{"compound": "Pt2Al3", "space_group": "No. 164", "method": "r²SCAN", "computed Eg [eV]": 0.00}
{"compound": "Tl3BS3", "space_group": "P21/m", "method": "HSE06", "computed Eg [eV]": 1.50}
{"compound": "Sr2TmBiO6", "space_group": "No. 14", "method": "r2SCANh", "remark": "4f levels left out", "computed Eg [eV]": 3.78}
{"compound": "Li4MgAu", "space_group": "No. 191", "method": "r²SCAN", "computed Eg [eV]": 0.00}